Simulation summary

crystal	case	theory	remark	result
amorphous In-Ga-Zn oxide (In:Ga:Zn = 2:1:2)	defect-free	LAK ΔSCF on r²SCAN geometries	such values missed their lab check; a learned potential made the glass	ΔΔE_B(O 1s − In 3d), atom-averaged, relative to crystalline In2O3, highest of 7 quenched samples 0.13 eV; 1σ spread of the change in the mean binding energy difference (O 1s − In 3d) across 7 quenched samples 0.05 eV; average over 7 quenched samples of the change in the mean O 1s less Zn 2p binding-energy difference relative to crystalline ZnO -0.40 eV; lowest value over 7 quenched samples of the change in the mean O 1s less Zn 2p binding-energy difference relative to crystalline ZnO -0.48 eV; ΔΔE_B(O 1s − Zn 2p), atom-averaged, relative to crystalline ZnO, highest of 7 quenched samples -0.29 eV; 1σ spread of the change in the mean binding energy difference (O 1s − Zn 2p) across 7 quenched samples 0.06 eV
amorphous In-Zn mixed oxide with a molar In-to-Zn ratio of 1:3	in the absence of defects	r²SCAN ΔSCF	such values missed their lab check; a learned potential made the glass	average over 7 quenched samples of the change in the mean O 1s less In 3d binding-energy difference relative to crystalline In2O3 0.01 eV; lowest value over 7 quenched samples of the change in the mean O 1s less In 3d binding-energy difference relative to crystalline In2O3 -0.10 eV; ΔΔE_B(O 1s − In 3d), atom-averaged, relative to crystalline In2O3, highest of 7 quenched samples 0.06 eV; 1σ spread of the change in the mean binding energy difference (O 1s − In 3d) across 7 quenched samples 0.05 eV; average over 7 quenched samples of the change in the mean O 1s less Zn 2p binding-energy difference relative to crystalline ZnO -0.48 eV; lowest value over 7 quenched samples of the change in the mean O 1s less Zn 2p binding-energy difference relative to crystalline ZnO -0.57 eV